Computed values

B2GP-PLYP-D3(BJ)//ωB97X-D3(BJ) gives the gas-phase dissociation SO2 → SO + O (remark: not checked against measurements) a bond dissociation energy at 0 K of 5.37 eV.
B2GP-PLYP-D3(BJ)//ωB97X-D3(BJ) gives the gas-phase dissociation CoCp(CO)(PH3) → CoCp(PH3) + CO (remark: not checked against measurements) a bond dissociation energy at 0 K of 2.45 eV.
ωB97M-V//ωB97X-D3(BJ) predicts that the gas-phase dissociation GaMe2(StBu) → GaMe2 + StBu (remark: not checked against measurements) has a bond dissociation energy at 0 K of 3.61 eV.
ωB97M-V//ωB97X-D3(BJ) gives O atom loss from gaseous HSO2 to form S(O)H (remark: not checked against measurements) a bond dissociation energy at 0 K of 3.73 eV.
PBE0-D3(BJ)//ωB97X-D3(BJ) gives the gas-phase dissociation Fe(C2Me2)(CO)3 → Fe(CO)3 + MeC≡CMe (C2Me2: 2-butyne) (remark: not checked against measurements; the double hybrid and the other functionals disagree) a bond dissociation energy at 0 K of 1.72 eV.
r2SCAN-D4//ωB97X-D3(BJ) gives the gas-phase dissociation InMe(OAc) → InMe + OAc (remark: not checked against measurements) a bond dissociation energy at 0 K of 2.80 eV.
PBE0-D3(BJ)//ωB97X-D3(BJ) gives the gas-phase dissociation EtCOMe → CH3C(O)CH2 + CH3 (parent molecule: 2-butanone) (remark: not checked against measurements) a bond dissociation energy at 0 K of 3.47 eV.
r2SCAN-D4//ωB97X-D3(BJ) gives Br atom loss from gaseous RuBr(CO)4 to form Ru(CO)4 (remark: not checked against measurements) a bond dissociation energy at 0 K of 2.47 eV.
r2SCAN-D4//ωB97X-D3(BJ) predicts that the gas-phase dissociation SiCl2(SMe2) → SiCl(SMe2) + Cl (remark: not checked against measurements) has a bond dissociation energy at 0 K of 4.19 eV.
B2GP-PLYP-D3(BJ)//ωB97X-D3(BJ) predicts that the gas-phase dissociation NCl2Br → NClBr + Cl (remark: not checked against measurements) has a bond dissociation energy at 0 K of 1.46 eV.
CCSD(T)//ωB97X-D3(BJ) predicts that the gas-phase dissociation AlMe(OSiH3) → Al(OSiH3) + CH3 (remark: not checked against measurements) has a bond dissociation energy at 0 K of 1.34 eV.
r2SCAN-D4//ωB97X-D3(BJ) predicts that the gas-phase dissociation (CF3CO)2O → CF3CO2 + CF3CO (parent molecule: trifluoroacetic anhydride) (remark: not checked against measurements) has a bond dissociation energy at 0 K of 3.49 eV.
CCSD(T)//ωB97X-D3(BJ) predicts that S atom loss from gaseous WSF4 to form WF4 (remark: not checked against measurements) has a bond dissociation energy at 0 K of 4.85 eV.
PBE0-D3(BJ)//ωB97X-D3(BJ) gives Br atom loss from gaseous SnFBr to form SnF (remark: not checked against measurements) a bond dissociation energy at 0 K of 3.50 eV.
PBE0-D3(BJ)//ωB97X-D3(BJ) gives the gas-phase dissociation Nb(O)Me2 → Nb(O)Me + CH3 (remark: not checked against measurements) a bond dissociation energy at 0 K of 2.91 eV.
B2GP-PLYP-D3(BJ)//ωB97X-D3(BJ) gives the gas-phase dissociation C3F6 → CF3CFCF + F (parent molecule: hexafluoropropene) (remark: not checked against measurements) a bond dissociation energy at 0 K of 5.36 eV.
r2SCAN-D4//ωB97X-D3(BJ) gives the gas-phase dissociation Hf(vinyl)(OMe)3 → Hf(vinyl)(OMe)2 + OCH3 (remark: not checked against measurements) a bond dissociation energy at 0 K of 5.02 eV.
B2GP-PLYP-D3(BJ)//ωB97X-D3(BJ) gives the gas-phase dissociation SiH2(thf) → SiH2 + THF (thf: tetrahydrofuran) (remark: not checked against measurements) a bond dissociation energy at 0 K of 0.96 eV.
CCSD(T)//ωB97X-D3(BJ) gives the gas-phase dissociation TaCl(OMe) → Ta(OMe) + Cl (remark: not checked against measurements; a ground state's spin is unsure; spin-contaminated) a bond dissociation energy at 0 K of 5.30 eV.
B2GP-PLYP-D3(BJ)//ωB97X-D3(BJ) gives the gas-phase dissociation OsO3F2 → OsO3F + F (remark: not checked against measurements) a bond dissociation energy at 0 K of 3.54 eV.
PBE0-D3(BJ)//ωB97X-D3(BJ) gives the gas-phase dissociation AlMe(NMe2)2 → Al(NMe2)2 + CH3 (remark: not checked against measurements) a bond dissociation energy at 0 K of 3.46 eV.
ωB97M-V//ωB97X-D3(BJ) gives Cl atom loss from gaseous TiF3Cl to form TiF3 (remark: not checked against measurements) a bond dissociation energy at 0 K of 3.90 eV.
r2SCAN-D4//ωB97X-D3(BJ) gives Cl atom loss from gaseous C2F3Cl to form C2F3 (parent molecule: chlorotrifluoroethylene) (remark: not checked against measurements) a bond dissociation energy at 0 K of 4.05 eV.
B2GP-PLYP-D3(BJ)//ωB97X-D3(BJ) gives gas-phase LuS homolysis to Lu and S (remark: not checked against measurements; includes a large, rough spin-orbit shift; an atom's spin-orbit lowering may be too small) a bond dissociation energy at 0 K of 5.25 eV.
ωB97M-V//ωB97X-D3(BJ) predicts that Cl atom loss from gaseous AsCl2(SH) to form AsCl(SH) (remark: not checked against measurements) has a bond dissociation energy at 0 K of 3.13 eV.
r2SCAN-D4//ωB97X-D3(BJ) gives the gas-phase dissociation SiH2(NsBu2) → SiH2 + NsBu2 (remark: not checked against measurements) a bond dissociation energy at 0 K of 2.97 eV.
CCSD(T)//ωB97X-D3(BJ) predicts that the gas-phase fragmentation of Mo(C2H4) into atomic molybdenum and C2H4 (remark: not checked against measurements) has a bond dissociation energy at 0 K of 0.72 eV.
r2SCAN-D4//ωB97X-D3(BJ) predicts that the gas-phase dissociation C4F10 → C2F5 + C2F5 (parent molecule: decafluorobutane) (remark: not checked against measurements) has a bond dissociation energy at 0 K of 3.38 eV.
B2GP-PLYP-D3(BJ)//ωB97X-D3(BJ) predicts that the gas-phase dissociation ZnCl(NMe2) → Zn(NMe2) + Cl (remark: not checked against measurements) has a bond dissociation energy at 0 K of 4.53 eV.
ωB97M-V//ωB97X-D3(BJ) gives the gas-phase dissociation Al(iBu)3 → Al(iBu)2 + iBu (remark: not checked against measurements) a bond dissociation energy at 0 K of 3.53 eV.
B2GP-PLYP-D3(BJ)//ωB97X-D3(BJ) gives the gas-phase dissociation RhF2(OH) → RhF(OH) + F (remark: not checked against measurements) a bond dissociation energy at 0 K of 2.98 eV.
r2SCAN-D4//ωB97X-D3(BJ) predicts that O atom loss from gaseous COCl2 to form CCl2 (remark: not checked against measurements) has a bond dissociation energy at 0 K of 7.32 eV.